Relaxed structures from a DFT study of these cases:
- an O vacancy with added S near the interface of amorphous ZrO2 on amorphous Al2O3
- an O vacancy near the interface of amorphous ZrO2 on amorphous Al2O3

They can include metastable forms and reference structures, such as a clean host or a free molecule. Learned potentials proposed many of the starting structures, and made any amorphous part.

A periodic cell (Al52O157SZr40), relaxed in r2SCAN:
250
Lattice="11 0 0 0 11 0 0 0 23.5601" pbc="T T T"
Al 3.277 7.12 0.049
O 0.705 4.496 0.125
Zr 0.027 6.54 0.153
Zr 4.613 2.273 0.422
Zr 1.11 9.447 0.357
O 9.609 3.088 0.506
O 3.722 5.395 0.519
O 7.087 7.22 0.532
O 2.311 0.137 0.552
Zr 8.116 1.806 0.816
Zr 4.467 9.979 0.987
O 10.096 8.261 1.061
Zr 8.044 8.877 1.07
O 1.681 7.537 1.223
O 4.38 7.763 1.373
O 8.569 10.94 1.432
O 0.842 1.918 1.649
O 7.452 4.948 1.594
O 6.295 9.787 1.724
Zr 5.357 5.784 1.851
O 4.338 1.089 1.983
O 5 3.681 1.99
O 10.24 5.839 2.108
Zr 10.994 3.784 2.155
O 0.79 9.767 2.379
O 6.963 1.65 2.597
O 3.358 9.873 2.669
Zr 2.069 0.57 2.751
O 1.629 4.287 3.03
Zr 10.684 7.99 3.061
O 8.478 8.942 3.128
Zr 3 7.925 3.194
O 3.957 6.138 3.345
Zr 8.272 5.319 3.413
O 6.649 6.687 3.356
Zr 7.379 10.784 3.358
Zr 5.149 2.4 3.592
O 9.476 3.555 3.571
O 1.321 6.99 3.816
O 3.288 1.55 4.123
O 6.931 3.932 4.236
O 8.962 0.642 4.329
O 0.928 0.731 4.428
O 9.394 6.931 4.381
O 6.094 9.633 4.494
Zr 2.611 5.042 4.575
O 4.361 3.922 4.674
Zr 7.439 7.947 4.88
O 10.977 8.916 4.933
Zr 8.337 2.488 5.052
O 3.44 8.44 5.101
O 6.393 1.511 5.174
Zr 10.412 10.759 5.538
O 1.774 3.42 5.605
O 7.497 5.993 5.717
O 8.607 9.42 5.768
Zr 2.285 1.425 5.948
Zr 5.767 4.797 5.962
O 1.493 5.94 6.133
Zr 10.773 7.151 6.132
Zr 4.738 9.48 6.155
O 10.069 2.004 6.284
O 10.104 5.151 6.293
O 4.08 5.95 6.349
O 4.079 0.451 6.392
O 7.675 3.438 6.735
O 6.442 8.332 6.664
O 1.258 10.852 6.73
O 4.834 3.323 7.188
Zr 0.673 4.101 7.17
Zr 5.791 1.491 7.36
O 7.809 0.785 7.519
O 1.039 8.107 7.456
Zr 8.443 5.221 7.588
Zr 2.8 6.907 7.621
Zr 7.795 9.671 7.608
O 9.924 10.466 7.618
O 9.361 7.268 7.717
O 1.606 2.321 7.893
O 3.718 8.757 7.947
O 5.823 10.42 7.926
O 6.383 5.364 7.955
Zr 9.534 1.614 8.241
O 9.98 3.722 8.444
O 1.442 5.449 8.509
Zr 0.765 9.904 8.454
Zr 5.094 4.264 9.031
O 4.197 1.166 9.07
O 6.309 2.485 9.109
O 3.98 6.077 9.276
O 0.004 0.771 9.522
O 8.341 9.213 9.52
Zr 4.332 10.125 9.483
O 8.593 5.566 9.63
O 2.25 10.587 9.662
Zr 2.206 1.821 9.815
O 3.197 3.689 9.758
Zr 9.515 7.427 9.949
O 8.913 2.143 10.129
O 5.713 8.563 10.084
O 0.046 8.79 10.066
O 2.185 7.426 10.258
Zr 2.038 5.313 10.455
O 0.826 3.613 10.638
Zr 9.583 4 10.648
O 5.816 10.888 10.838
Zr 5.515 1.835 10.873
Zr 4.281 7.369 10.872
O 5.592 3.923 11.017
O 10.734 6.013 11.08
Zr 7.262 9.534 11.246
O 3.564 9.217 11.375
Zr 10.178 0.792 11.455
O 3.634 1.653 11.461
Zr 1.508 8.934 11.634
O 8.688 7.915 11.702
O 1.27 1.363 11.785
O 8.21 0.32 11.941
O 3.172 5.94 12.123
S 6.153 6.47 12.137
O 8.31 4.333 12.229
O 10.183 2.648 12.284
Al 0.887 3.105 12.384
Al 6.56 4.237 12.432
O 10.93 10.082 12.353
O 6.426 2.279 12.845
Al 2.736 1.18 12.919
Al 10.844 6.238 12.866
O 1.147 7.461 13.04
O 0.714 4.731 13.192
Al 7.818 7.4 13.251
O 7.157 9.125 13.26
O 2.113 10.444 13.449
Al 8.144 1.36 13.493
O 2.221 2.847 13.566
O 9.232 6.263 13.732
O 4.276 0.623 13.772
Al 2.843 6.565 13.785
O 9.804 0.707 13.913
O 3.607 8.182 14.128
Al 0.32 10.668 14.097
O 6.688 4.521 14.192
Al 8.474 4.554 14.226
Al 5.602 1.602 14.32
Al 3.622 10.006 14.432
O 8.673 2.803 14.484
O 6.995 0.544 14.655
O 4.426 5.842 14.658
Al 1.538 4.07 14.833
Al 6.896 9.78 14.872
O 6.873 7.295 14.97
O 0.86 1.179 15.108
Al 10.234 2.104 15.116
O 1.988 5.816 15.217
Al 4.99 7.526 15.151
Al 5.413 4.599 15.365
O 5.231 9.495 15.43
O 10.827 9.632 15.435
O 10.837 3.833 15.485
O 5.187 2.784 15.594
O 8.232 9.231 15.893
O 3.129 10.824 15.948
O 8.476 5.19 16.02
Al 2.208 1.336 16.226
O 2.392 3.187 16.17
Al 8.215 7.372 16.184
O 9.979 7.096 16.437
O 9.677 1.234 16.554
Al 10.26 5.185 16.628
Al 9.362 10.438 16.589
Al 0.076 8.452 16.716
O 4.341 7.341 16.813
Al 2.303 6.247 16.962
O 5.87 4.888 17.093
Al 4.359 10.305 17.196
O 1.651 7.909 17.335
Al 5.517 2.374 17.356
Al 7.654 4.652 17.53
O 0.752 5.494 17.519
O 5.347 0.699 17.564
O 7.257 2.845 17.551
O 7.348 7.168 17.722
Al 8.532 1.67 17.785
O 8.045 10.994 17.842
O 2.505 1.539 17.933
O 10.37 9.687 17.851
Al 2.543 3.382 17.957
Al 5.596 7.607 18.002
O 9.621 4.375 18.146
O 3.21 5.164 18.06
O 5.528 9.324 18.203
O 2.967 10.067 18.38
O 4.41 3.149 18.599
Al 4.909 4.964 18.651
Al 2.138 8.649 18.875
Al 6.856 10.268 18.885
O 1.177 3.53 19.133
Al 0.173 5.028 19.202
O 7.625 5.119 19.266
Al 2.68 0.498 19.442
O 9.136 2.073 19.358
O 5.294 6.574 19.368
Al 7.997 6.978 19.48
Al 10.694 10.369 19.451
O 0.852 0.632 19.732
O 9.721 6.896 19.677
O 7.633 8.873 19.708
Al 8.826 3.855 19.804
O 0.704 8.988 19.864
O 1.129 6.246 20.133
O 3.066 7.91 20.145
O 6.688 0.436 20.289
Al 0.985 2.297 20.39
O 2.737 1.983 20.483
O 5.345 4.426 20.457
Al 3.966 3.2 20.572
Al 0.013 7.55 20.605
O 9.446 10.79 20.593
Al 8.252 1.283 20.733
O 10.278 4.256 20.746
O 3.751 10.626 20.74
Al 2.693 6.302 20.979
O 7.848 3.059 21.09
Al 5.704 6.081 21.184
O 7.244 6.968 21.186
O 2.97 4.518 21.318
Al 5.261 0.297 21.446
Al 7.226 8.709 21.41
Al 3.957 8.875 21.37
O 5.057 2.226 21.591
O 5.642 9.37 21.738
Al 6.365 3.468 21.845
O 4.308 6.948 21.933
O 0.413 2.389 22.088
O 0.054 8.067 22.309
Al 9.495 10.621 22.341
O 8.424 0.998 22.504
Al 10.328 3.844 22.544
O 6.354 5.074 22.608
O 1.929 6.336 22.623
O 8.383 9.278 22.612
O 9.392 5.493 22.938
O 3.087 8.921 23.011
Al 2.464 4.537 23.09
O 0.029 10.951 23.09
O 5.091 0.378 23.222
O 2.73 2.766 23.416
Al 1.247 1.517 23.479
O 6.565 2.713 23.506
Al 7.735 5.683 23.529

A periodic cell (Al52O157SZr40), relaxed in r2SCAN:
250
Lattice="11 0 0 0 11 0 0 0 23.5601" pbc="T T T"
Al 3.304 7.112 0.028
O 0.735 4.484 0.103
Zr 0.058 6.527 0.127
Zr 1.145 9.444 0.34
Zr 4.633 2.273 0.42
O 2.351 0.136 0.533
O 9.642 3.081 0.493
O 3.743 5.387 0.505
O 7.135 7.221 0.514
Zr 8.141 1.822 0.812
Zr 4.501 9.974 0.956
O 10.123 8.232 1.07
Zr 8.09 8.86 1.095
O 1.704 7.541 1.192
O 4.419 7.75 1.345
O 8.591 10.95 1.442
O 0.872 1.898 1.635
O 7.498 4.931 1.562
O 6.319 9.771 1.72
Zr 5.393 5.761 1.827
O 4.384 1.091 1.985
O 5.033 3.681 1.979
O 10.31 5.808 2.082
Zr 0.031 3.766 2.151
O 0.825 9.77 2.352
O 7.029 1.694 2.627
O 3.398 9.874 2.635
Zr 2.093 0.556 2.736
O 1.667 4.25 3.027
Zr 10.799 7.914 3.038
Zr 3.109 7.914 3.167
O 8.501 8.971 3.161
O 4.045 6.12 3.347
O 6.713 6.687 3.315
Zr 7.4 10.802 3.321
Zr 8.302 5.3 3.385
Zr 5.155 2.413 3.603
O 9.499 3.524 3.565
O 1.463 6.927 3.718
O 3.293 1.542 4.121
O 6.955 3.959 4.245
O 9.444 6.889 4.316
O 0.928 0.738 4.421
O 8.907 0.546 4.507
O 6.197 9.682 4.543
Zr 2.597 5.089 4.574
O 4.361 3.925 4.669
Zr 7.457 7.943 4.86
O 0.11 8.873 4.859
Zr 8.339 2.49 5.083
O 3.529 8.457 5.063
O 6.359 1.566 5.193
Zr 10.505 10.672 5.509
O 1.782 3.454 5.604
O 7.471 6.038 5.746
Zr 2.291 1.453 5.95
O 8.86 9.05 5.921
Zr 5.751 4.806 5.957
O 1.386 5.996 6.092
Zr 10.582 7.228 6.198
Zr 4.757 9.497 6.192
O 10.091 2.152 6.299
O 10.013 5.206 6.325
O 4.006 5.942 6.332
O 4.079 0.468 6.408
O 7.622 3.454 6.742
O 6.465 8.38 6.668
O 1.276 10.858 6.728
Zr 0.602 4.125 7.113
O 4.808 3.335 7.189
Zr 5.793 1.513 7.356
O 7.827 0.797 7.458
O 0.955 8.14 7.458
Zr 2.718 6.914 7.586
Zr 7.834 9.677 7.619
O 9.935 10.52 7.588
Zr 8.383 5.219 7.654
O 1.574 2.345 7.886
O 9.306 7.227 7.856
O 3.688 8.769 7.93
O 6.327 5.39 7.958
O 5.839 10.445 7.953
Zr 9.541 1.642 8.222
O 9.939 3.761 8.469
O 1.404 5.447 8.481
Zr 0.752 9.927 8.479
Zr 5.05 4.271 9.03
O 4.184 1.186 9.077
O 6.301 2.503 9.11
O 3.929 6.087 9.252
O -0.001 0.786 9.519
O 8.319 9.259 9.526
Zr 4.32 10.141 9.482
O 8.521 5.555 9.7
O 2.242 10.606 9.664
Zr 2.182 1.841 9.807
O 3.162 3.706 9.755
Zr 9.488 7.419 9.994
O 8.903 2.134 10.117
O 5.693 8.575 10.079
O 0.011 8.815 10.076
O 2.144 7.442 10.24
Zr 2.002 5.33 10.431
O 0.797 3.629 10.642
Zr 9.555 3.995 10.658
Zr 4.254 7.372 10.845
Zr 5.494 1.849 10.872
O 5.766 10.895 10.874
O 5.56 3.937 11.017
O 10.71 6.028 11.091
Zr 7.227 9.556 11.258
O 3.539 9.213 11.366
Zr 10.159 0.793 11.451
O 3.612 1.683 11.461
Zr 1.487 8.937 11.641
O 8.646 7.944 11.721
O 1.248 1.373 11.781
O 8.186 0.333 11.945
O 3.14 5.958 12.108
S 6.118 6.481 12.136
O 8.287 4.333 12.246
O 10.158 2.646 12.285
Al 0.863 3.114 12.383
Al 6.534 4.251 12.432
O 10.911 10.088 12.358
O 6.406 2.293 12.845
Al 2.717 1.193 12.913
Al 10.824 6.245 12.881
O 1.125 7.469 13.048
O 0.679 4.733 13.2
Al 7.778 7.412 13.261
O 7.107 9.139 13.268
O 2.098 10.451 13.44
Al 8.13 1.375 13.497
O 2.2 2.858 13.562
O 9.205 6.279 13.732
O 4.255 0.635 13.773
Al 2.834 6.574 13.78
O 9.787 0.712 13.917
O 3.593 8.193 14.133
Al 0.306 10.677 14.096
O 6.67 4.536 14.192
Al 8.454 4.561 14.22
Al 5.583 1.615 14.318
Al 3.603 10.015 14.428
O 8.66 2.812 14.492
O 6.979 0.56 14.658
O 4.41 5.854 14.66
Al 1.524 4.072 14.831
Al 6.882 9.799 14.881
O 6.858 7.299 14.975
O 0.85 1.184 15.105
Al 10.222 2.108 15.119
O 1.975 5.818 15.21
Al 4.978 7.537 15.155
Al 5.401 4.613 15.366
O 5.218 9.508 15.442
O 10.821 9.636 15.433
O 10.83 3.831 15.492
O 5.173 2.801 15.589
O 8.226 9.233 15.882
O 3.11 10.819 15.946
O 8.469 5.199 16.019
Al 2.201 1.336 16.222
O 2.386 3.189 16.165
Al 8.214 7.369 16.178
O 9.979 7.098 16.429
O 9.668 1.231 16.553
Al 10.255 5.186 16.625
Al 9.361 10.435 16.583
Al 0.076 8.453 16.711
O 4.35 7.354 16.821
Al 2.292 6.243 16.956
O 5.873 4.895 17.092
Al 4.369 10.3 17.178
Al 5.512 2.381 17.345
O 1.653 7.909 17.325
O 5.331 0.71 17.531
O 7.253 2.844 17.548
Al 7.656 4.648 17.527
O 0.747 5.494 17.517
O 7.359 7.177 17.725
Al 8.523 1.662 17.782
O 10.367 9.684 17.848
O 8.043 10.984 17.841
O 2.507 1.54 17.927
Al 2.546 3.382 17.95
O 3.212 5.169 18.049
Al 5.608 7.614 18.004
O 9.619 4.367 18.138
O 5.545 9.332 18.211
O 2.982 10.063 18.372
O 4.41 3.155 18.594
Al 4.911 4.97 18.645
Al 2.152 8.646 18.862
Al 6.885 10.245 18.904
O 1.185 3.53 19.127
Al 0.176 5.027 19.199
O 7.635 5.118 19.264
Al 2.696 0.494 19.43
O 9.14 2.066 19.35
O 5.306 6.574 19.367
Al 10.706 10.367 19.445
Al 8.014 6.971 19.48
O 0.867 0.625 19.724
O 9.739 6.879 19.667
O 7.658 8.859 19.729
Al 8.835 3.849 19.796
O 0.717 8.984 19.851
O 1.144 6.242 20.124
O 3.081 7.907 20.132
O 6.707 0.43 20.288
Al 1.002 2.291 20.377
O 5.364 4.422 20.448
O 2.753 1.976 20.474
Al 3.983 3.193 20.557
Al 0.028 7.547 20.593
O 9.461 10.785 20.592
Al 8.27 1.28 20.735
O 10.29 4.246 20.735
O 3.774 10.622 20.73
Al 2.712 6.297 20.961
O 7.864 3.057 21.089
Al 5.722 6.073 21.176
O 7.268 6.953 21.194
O 2.989 4.513 21.299
Al 5.28 0.297 21.438
Al 7.248 8.694 21.435
Al 3.98 8.87 21.353
O 5.074 2.222 21.579
O 5.662 9.363 21.742
Al 6.377 3.464 21.838
O 4.328 6.943 21.918
O 0.435 2.379 22.074
O 0.068 8.065 22.296
Al 9.515 10.619 22.341
O 8.447 0.998 22.505
Al 10.355 3.834 22.531
O 6.363 5.069 22.608
O 1.954 6.33 22.605
O 8.405 9.279 22.631
O 9.421 5.484 22.917
O 3.116 8.917 22.995
Al 2.488 4.529 23.072
O 0.054 10.947 23.082
O 5.127 0.383 23.214
O 2.754 2.76 23.401
Al 1.274 1.509 23.462
O 6.584 2.708 23.499
Al 7.764 5.683 23.5

A periodic cell (Al52O157SZr40, charge +2), relaxed in r2SCAN:
250
Lattice="11 0 0 0 11 0 0 0 23.5601" pbc="T T T"
O 0.709 4.512 0.117
Zr 0.009 6.535 0.194
Zr 1.103 9.471 0.305
Zr 4.605 2.261 0.434
O 2.309 0.14 0.5
O 9.601 3.084 0.522
O 3.83 5.366 0.491
O 6.95 7.169 0.549
Zr 8.092 1.797 0.808
O 9.865 8.161 1.002
Zr 7.912 8.861 1.015
Zr 4.398 10.006 1.027
O 1.367 7.628 1.45
O 4.301 7.74 1.433
O 8.494 10.911 1.383
O 0.838 1.921 1.626
O 7.441 4.925 1.59
O 6.206 9.772 1.772
Zr 5.389 5.748 1.902
O 4.284 1.04 1.988
O 4.981 3.639 2.035
O 10.182 5.749 2.09
Zr 10.976 3.769 2.156
O 0.571 9.942 2.252
O 6.923 1.611 2.579
Zr 1.998 0.578 2.746
O 3.177 9.81 2.661
Zr 10.617 8.154 2.923
O 1.653 4.29 2.978
O 8.443 8.949 3.088
Zr 2.945 7.863 3.232
Zr 8.323 5.324 3.38
O 3.928 6.095 3.371
O 6.656 6.665 3.37
Zr 7.373 10.756 3.367
Zr 5.149 2.321 3.594
O 9.509 3.565 3.622
O 1.182 7.027 3.943
O 3.278 1.511 4.133
O 6.958 3.918 4.219
O 8.967 0.667 4.276
O 9.418 6.966 4.321
O 0.916 0.732 4.447
Zr 2.685 4.868 4.546
O 6.062 9.605 4.493
O 4.405 3.837 4.721
O 10.963 9.028 4.818
Zr 7.467 7.931 4.87
Zr 8.328 2.489 5.045
O 3.409 8.363 5.135
O 6.405 1.49 5.183
Zr 10.363 10.794 5.534
O 1.702 3.325 5.569
O 7.548 5.982 5.707
O 8.558 9.475 5.741
Zr 0.089 7.121 5.758
Zr 2.298 1.373 5.958
Zr 5.847 4.737 5.964
O 1.663 5.817 6.09
Zr 4.76 9.411 6.149
O 10.062 1.981 6.292
O 4.115 0.378 6.393
O 10.194 5.368 6.421
O 4.194 5.905 6.411
O 6.435 8.273 6.641
O 7.733 3.481 6.726
O 1.272 10.817 6.748
O 4.881 3.247 7.185
Zr 0.681 4.073 7.16
Zr 5.795 1.378 7.354
O 1.017 8.01 7.36
O 7.797 0.724 7.52
Zr 8.455 5.299 7.576
Zr 2.872 6.839 7.598
O 9.924 10.42 7.612
Zr 7.842 9.507 7.652
O 1.657 2.322 7.9
O 8.919 7.492 7.923
O 6.396 5.327 7.967
O 3.711 8.694 7.981
O 5.834 10.307 7.996
Zr 9.495 1.579 8.233
O 10.007 3.698 8.42
Zr 0.728 9.798 8.393
O 1.504 5.405 8.488
Zr 5.111 4.21 8.995
O 4.114 1.051 9.084
O 6.248 2.385 9.121
O 3.994 6.027 9.341
O 0.011 0.766 9.505
Zr 4.312 10.047 9.5
O 8.581 5.513 9.615
O 8.403 9.437 9.681
O 2.175 10.443 9.739
Zr 2.175 1.756 9.81
O 3.226 3.628 9.808
Zr 9.362 7.442 9.944
O 10.992 8.725 10.034
O 8.897 2.141 10.118
O 2.188 7.41 10.266
O 5.752 8.414 10.268
Zr 2.046 5.268 10.414
O 0.81 3.626 10.635
Zr 9.598 4.003 10.596
Zr 5.452 1.808 10.876
Zr 4.212 7.32 10.94
O 5.742 10.855 10.875
O 5.714 3.955 10.992
O 10.665 6.036 11.054
Zr 7.251 9.592 11.297
Zr 10.149 0.81 11.424
O 3.56 9.168 11.422
O 3.587 1.625 11.472
Zr 1.471 9.019 11.504
O 8.204 7.64 11.593
O 1.224 1.376 11.804
O 8.191 0.379 12
O 8.348 4.415 12.237
O 3.076 5.972 12.187
O 10.157 2.668 12.272
O 10.886 10.075 12.325
Al 0.855 3.139 12.386
Al 6.663 4.062 12.441
O 6.403 2.261 12.847
S 5.731 6.296 12.799
Al 10.776 6.253 12.812
Al 2.691 1.209 12.941
O 1.017 7.533 13.035
O 0.691 4.789 13.208
Al 7.753 7.371 13.324
O 7.261 9.118 13.308
O 2.104 10.454 13.43
Al 8.195 1.352 13.546
O 2.222 2.905 13.532
O 9.216 6.322 13.741
Al 2.519 6.762 13.693
O 4.236 0.674 13.807
O 9.829 0.696 13.955
Al 0.327 10.656 14.075
O 6.792 4.421 14.203
Al 8.575 4.56 14.229
O 3.509 8.184 14.179
Al 5.601 1.598 14.335
O 4.866 5.97 14.254
Al 3.603 10.037 14.425
O 8.739 2.807 14.491
O 7.006 0.57 14.688
Al 1.599 4.085 14.823
Al 6.956 9.808 14.891
O 6.909 7.335 15.039
O 0.92 1.196 15.066
Al 10.298 2.112 15.127
Al 5.002 7.677 15.126
O 2.257 5.787 15.184
O 5.254 9.495 15.28
Al 5.576 4.566 15.392
O 10.892 3.866 15.48
O 10.88 9.652 15.451
O 5.227 2.788 15.624
O 8.275 9.265 15.927
O 8.528 5.195 16.011
O 3.154 10.822 15.977
Al 2.222 1.347 16.233
O 2.432 3.185 16.163
Al 8.282 7.421 16.204
O 10.035 7.119 16.432
O 9.768 1.267 16.586
Al 10.305 5.211 16.628
Al 9.414 10.474 16.61
O 4.383 7.19 16.701
Al 0.125 8.478 16.735
Al 2.398 6.272 16.965
O 5.911 4.922 17.086
O 1.716 7.933 17.345
Al 4.275 10.382 17.309
Al 5.574 2.361 17.399
Al 7.713 4.705 17.55
O 0.814 5.534 17.485
O 7.302 2.88 17.551
O 5.419 0.671 17.656
O 7.388 7.134 17.704
O 8.067 0.048 17.816
Al 8.594 1.712 17.786
O 2.542 1.535 17.939
Al 5.622 7.56 17.935
O 10.405 9.702 17.867
Al 2.581 3.383 17.957
O 3.242 5.161 18.073
O 5.486 9.284 18.071
O 9.651 4.436 18.155
O 2.922 10.098 18.45
O 4.444 3.141 18.573
Al 4.931 4.947 18.662
Al 6.776 10.348 18.776
Al 2.112 8.66 18.922
O 1.187 3.556 19.092
Al 0.207 5.059 19.188
O 7.638 5.136 19.292
O 5.307 6.579 19.325
O 9.179 2.096 19.368
Al 2.625 0.544 19.499
Al 8.006 7.022 19.467
Al 10.679 10.393 19.476
O 7.566 8.926 19.602
O 0.811 0.684 19.737
O 9.725 6.949 19.675
Al 8.842 3.873 19.826
O 0.694 9.017 19.91
O 1.119 6.27 20.181
O 3.06 7.926 20.176
O 6.661 0.46 20.259
Al 0.92 2.365 20.386
O 5.307 4.437 20.445
O 2.688 2.044 20.492
Al 3.929 3.235 20.625
Al 10.995 7.577 20.643
O 9.411 10.783 20.599
Al 8.24 1.283 20.711
O 10.316 4.244 20.743
O 3.707 10.679 20.776
Al 2.682 6.328 21.026
O 7.832 3.053 21.064
Al 5.757 6.088 21.134
O 7.25 7.041 21.145
Al 7.201 8.786 21.312
O 2.938 4.555 21.358
Al 3.942 8.93 21.366
Al 5.253 0.322 21.453
O 5.031 2.241 21.609
O 5.622 9.412 21.685
Al 6.364 3.461 21.842
O 4.368 6.951 21.899
O 0.396 2.399 22.101
O 0.08 8.08 22.347
Al 9.449 10.628 22.356
O 8.392 1.018 22.491
O 6.418 5.08 22.528
Al 10.324 3.852 22.561
O 8.314 9.293 22.58
O 1.999 6.405 22.738
O 9.382 5.494 22.93
O 3.122 8.893 23.038
Al 2.477 4.554 23.135
O 0.007 10.949 23.059
O 5.092 0.369 23.238
O 2.733 2.78 23.427
Al 1.248 1.529 23.459
O 6.545 2.734 23.513
Al 7.726 5.68 23.532
Al 3.503 7.089 23.517
